Computed values

* BaZnGe₂O₆ (R-3, rhombohedral): HSE06 second-order elastic constant C33 199.0 GPa, second-order elastic constant C44 20.14 GPa, Poisson's ratio (Voigt–Reuss–Hill average) 0.310, v_L (polycrystal) 5.835 km/s, transverse elastic wave velocity in the polycrystal 3.064 km/s, Debye temperature from elastic wave velocities 422.3 K